Simulation summary

crystal & space group & case & theory & result \\
\hline
BaSn2P2 & P42mc & - & DFT-r2SCAN & density 4.79 g/cm³; energy above competing phases 58 meV/atom; cohesive energy 3.62 eV/atom \\
Zr$_{3}$Zn & No. 123 & spin polarization neglected & DFT-r2SCAN & density 6.69 g/cm³; states at Fermi level 1.04 per eV per atom \\
HoBiTe$_{3}$ & No. 161 & - & DFT-r2SCAN & density 6.86 g/cm³ \\
SrMgIn$_{8}$ & No. 83 & - & DFT-PBEsol & density 6.62 g/cm³; states at Fermi level 0.47 per eV per atom \\